With r²SCAN+rVV10, we obtain for wurtzite-type Ga0.75Sc0.25N with boron substituted on 8.33% of the cation sites (no applied stress, one SQS realization with cell contents Ga32Sc12B4N48) an effective coordination number around N of 3.2 and a mean N bond length of 1.861 Å.
With ωB97M(2)//PBE0-D3(BJ), we obtain for the gas-phase reaction ZnH(OSiMe3) → Zn + SiMe3(OH) (remark: not checked against measurements) a single-step enthalpy barrier at 298 K of 290.2 kJ mol⁻¹.
With LC-ωPBE-D3(BJ)/SMD//B3LYP-D4, we obtain for the aqueous cleavage of the Ge-Si bond of Ge(SiH3)F2-SiH3 (a cluster model of SiGe) by F⁻ (3 further explicit waters, etchant at 1 mol/L, associative path) (remark: this method missed its lab check; the change with temperature is unreliable; B3LYP-D4 and ωB97M-V disagree, so the saddle may be misplaced; ωB97M-V's barriers for Ge and SiGe are far above those from measured etch rates) a per-bond log10 TST rate (rate in s⁻¹) for 1 M etchant at T = 80 °C of -11.1.
Calculations on thermal ALD of Mo3Si on Si-terminated Mo3Si(110) from Mo((CH3)3CN)2(N(CH3)2)2, then SiHCl3, then H2 (doses: 10 Pa for 2 s then 100 Pa for 10 s then 100 Pa for 10 s, with 5 s purges) with a mean-field microkinetic model on r²SCAN+rVV10//rev-vdW-DF2 (worse than guessing on published processes) (remark: this model missed its lab check; growth from the precursor alone may be false; the model has no sink for the precursor's carbon, so any that stays limits growth; some by-products' volatility is assumed; saturation is unsure, as dense layers rebuild the surface; no growth of Mo3Si, with solid Si3N4 favoured; that may be false, as this functional puts deposition too far uphill) yield a net growth per cycle (GPC) of Mo at 100 °C of 0.00 atoms/nm², a net growth per cycle (GPC) of Si at 100 °C of 0.00 atoms/nm², a net growth per cycle (GPC) of Mo at 200 °C of 0.00 atoms/nm², a net growth per cycle (GPC) of Si at 200 °C of 0.00 atoms/nm², a net growth per cycle (GPC) of Mo at 300 °C of 0.058 atoms/nm² and a net growth per cycle (GPC) of Si at 300 °C of 0.12 atoms/nm².
With CCSD(T)//PBE0-D3(BJ), we obtain for the gas-phase reaction TeH(vinyl) → Te + C2H4 (remark: not checked against measurements; the products need a change of spin) a single-step enthalpy barrier at 298 K of 128.8 kJ mol⁻¹.
With RPBE, we obtain for H2S adsorbed on the bare (110) facet of Nb (coverage 0.81 × 10¹⁴ cm⁻², molecular state) (remark: the same calculation in r2SCAN+rVV10 missed its lab check; at best metastable, as a reacted form is lower in r2SCAN+rVV10) an E_ad (negative values indicate attraction to the surface) of -0.62 eV.
Calculations on HfO2:Bi (12.5 cat%) in the monoclinic P21/c phase with compensating V_O on 3.12% of sites (no applied stress, one SQS realization with cell contents Hf28Bi4O62) with LDA (remark: not checked against measurements) yield an ε_∞ (mean) of 5.15.
Calculations on a Zn atom (bonded to 4 O; 3.38 Å from the defect) at an O vacancy (charge +2; the missing O was bonded to 1 Ga and 2 Zn; nearest metals Zn at 2.0 Å, Ga at 2.0 Å, Zn at 2.5 Å, Zn at 3.2 Å and Ga at 3.2 Å) in Ga-Zn-O in the amorphous phase (Ga:Zn at. ratio 1:5) with HSE06 on r²SCAN geometries (remark: such values missed their lab check; a learned potential made the glass; the sign means little, as η is near 1) yield a ⁶⁷Zn quadrupolar coupling constant C_Q of -41.0 MHz.
With optB88-vdW//rev-vdW-DF2, we obtain for CHCHCHC adsorbed on Pt(111) (remark: the same calculation in rev-vdW-DF2 missed its lab check) a ΔE_form (ref. CH4(g) and H2(g)) of 4.18 eV.
With RPBE on r²SCAN+rVV10 geometries, we obtain for one Zn atom on free-standing graphene with a single C vacancy (remark: the same calculation in r2SCAN+rVV10 missed its lab check) a −ΔE_ads at the most stable site, relative to the free atom of 0.73 eV, an E_TS − E_free atom for penetration through the sheet of 1.26 eV, a most favorable site energy, adatom on the perfect sheet as reference of -0.83 eV and an energy difference between the penetration transition state and an adatom on the pristine sheet, positive if the transition state is higher of 1.16 eV.
With r²SCAN, we obtain for a film of tantalum-terminated, (111)-oriented rock-salt TaN, 7 atomic planes thick, between two (110) faces of C11b-phase WSi2 (stack listed bottom to top, 3:7:3 surface unit cells, maximum strain 3.4%, twist between close-packed rows of successive crystals 19° then 19°) (remark: an idealized interface; a lower structure may exist) a layer spacing where TaN meets the upper WSi2 slab of 2.34 Å, a shortest interfacial N-Si distance, TaN to top WSi2 of 3.70 Å, a shortest interfacial N-W distance, TaN to top WSi2 of 3.74 Å, a shortest interfacial Ta-Si distance, TaN to top WSi2 of 2.47 Å and a shortest interfacial Ta-W distance, TaN to top WSi2 of 2.69 Å.
With r²SCAN, we obtain for Ag on Ta's site in amorphous Ru37Ta37N26 (mean over sites) (remark: not checked against measurements; a learned potential made the glass; some hops differ from the host atom's; only 2 sites gave a value; sites were chosen for an easy hop of the host's atom) a binding energy to a neighboring Ta vacancy (positive = attractive) of -0.39 eV and an E_a(vacancy hop) − E_a(Ta self-hop), from barrier difference minus vacancy binding of -0.80 eV.
Calculations on gaseous SnF4(C2H4)⁻ (doublet, anion of: (ethylene)tetrafluorotin) with ωB97X-D3(BJ) yield a minimum bond angle θ(F–Sn–F) of 89 deg and a largest angle subtended at Sn by two F atoms of 178 deg.
Calculations on a complex of C at a substitutional site and Pt at a substitutional site (CSi–PtSi) in diamond cubic silicon (space group Fd-3m) (defect charge 0, point group C3v) with HSE06 at r²SCAN's lattice yield an average distance between the defect C and its 3 neighbouring Si atoms in a supercell of 64 lattice sites sampled at a single k-point of 1.967 Å.
Calculations on the reaction O-H* + Si2Cl6 → O-Si(SiCl3)Cl2* + HCl (first ligand exchange; SiCl3 = trichlorosilyl) on hydroxylated bixbyite In2O3(111), with 3.4 bridging OH per nm² (1.78 nm² cell) with rev-vdW-DF2//r²SCAN+rVV10 (remark: not checked against measurements; other bonds change too) yield an energy change on going from the separated reactants to the separated products of -0.94 eV.
Calculations on the etch step CCl4(g) → CCl3 (on 2 Ru) + Cl (on 3 Ru), where the CCl3 is held only through its Cl, with no bond from its C to the surface (CCl4 breaking its C-Cl bond) on bare Ru(0001) (1.01 nm² cell) with r²SCAN+rVV10 yield a ΔZPE of adsorption before reaction of -0.03 eV.
With r²SCAN+rVV10, we obtain for the etch step (*N)2(*NH)Si(OH) + H2O(g) → (*N)2Si(OH)2···*NH2 (H2O adding across the Si-N back bond (to *NH), with a neighbouring group of the surface as the proton's relay) on (0001) surface of β-Si3N4 terminated by OH (6.0 nm⁻²) and NH (6.0 nm⁻²) (simulation box with 1.50 nm² in-plane area) (remark: the surface is metastable, as it has a lower form) a Si-O distance at the transition state (a bond that the reaction forms) of 1.91 Å, a O-H distance at the transition state (a bond that the reaction forms) of 1.36 Å, a N-H distance at the transition state (a bond that the reaction forms) of 1.07 Å, a O-H distance at the transition state (a bond that the reaction breaks, shorter of two) of 1.10 Å, a O-H distance at the transition state (a bond that the reaction breaks, longer of two) of 1.56 Å and a lower bound on the imaginary frequency of the transition state of 277 cm^-1.
Calculations on an antiparallel bilayer of CdI2-type CaCl2 on InSe with its upper layer shifted 7/12 of the cell's long diagonal from AbbA AcB stacking (sites lettered from the bottom, anions in capitals, strained to a common lattice, AbbA BaC is at 1/3) with r²SCAN+rVV10 (remark: not checked against measurements) yield an E_rel (reference stacking: AbbA BaC) of 14.81 meV per unit cell, an interlayer gap Δz between the interfacial atomic planes of 3.167 Å and a ΔV (top vacuum − bottom vacuum) of 94.3 mV.
With ωB97M-V//PBE0-D3(BJ), we obtain for the gas-phase reaction GeCl3(NSi2H6) → GeCl3 + NSi2H6 (NSi2H6: disilylamido) (remark: not checked against measurements) an enthalpy of bond dissociation at 298 K of 372.0 kJ mol⁻¹, a G(products) − G(reactants) at 298 K and 1 bar of 312 kJ mol⁻¹, a G(products) − G(reactants) at 500 K and 1 bar of 271 kJ mol⁻¹ and a G(products) − G(reactants) at 700 K and 1 bar of 231 kJ mol⁻¹.
Calculations on As substituting for Sc (AsSc) in cubic scandium(III) oxide (substitutional site 8a, coordination number 6 with O ligands, mean bond length at the site 2.12 Å) with r²SCAN with HSE06 band edges (remark: a further charge may be stable) yield a maximum stable charge state of 2 e and a lowest stable charge state q of 0.00 e.
With r²SCAN+rVV10, we obtain for free-standing SnO2 in the rutile structure (P42/mnm, (110) slab, thickness = 4 cation layers) (2×1 in-plane cell, NH takes the place of 2 of the oxygen atoms per 43 Å² of each surface) (remark: not checked against measurements; sensitive to the arrangement of H) an absolute vacuum-level difference between the two surfaces of 0.00 eV and a shift in bulk-based ionization potential from the bare-slab value (averaged over both surfaces) of -1.67 eV.
Calculations on interstitial molecular O2 in low-density amorphous InGaZnO4 (ρ = 5.24 g/cm³) (charge -1, as a superoxide ion, with O bonded to In at 2.33 Å, In at 2.44 Å, and O bonded to Zn at 2.06 Å) with r²SCAN (remark: a learned potential made the glass) yield an O–O bond length of 1.329 Å, a highest harmonic vibrational frequency of the defect atoms (host fixed) of 1168 cm^-1 and a mean q_Bader of that O of -0.40 e.
Calculations on Si at the Σ3 (112)[1-10] symmetric tilt grain boundary of bcc Mo (one impurity atom per 0.73 nm²) with RPBE (remark: only its sign in r2SCAN was checked against measurements) yield a solute-induced change in the work of separation per solute atom in the Rice-Wang model, solute staying where cleavage leaves it (negative = embrittling) of -1.11 eV.
Calculations on an O atom (of a hydroxyl; neighbours In at 2.17 Å (which has 6 O), In at 2.27 Å (5 O); H at 0.966 Å; 0.97 Å from the defect) at an O vacancy holding two H (charge +2; as one H on metal and a hydroxyl; the missing O was bonded to 2 In and 1 Ga; nearest metals Ga at 1.8 Å, In at 2.2 Å, In at 2.4 Å, Ga at 3.4 Å and Zn at 3.5 Å) in amorphous In-Ga-Zn-O (In:Ga:Zn = 3:1:2) with HSE06 on r²SCAN geometries (remark: such values missed their lab check; a learned potential made the glass) yield a C_Q(¹⁷O) of -6.57 MHz and a η (EFG) of 0.53.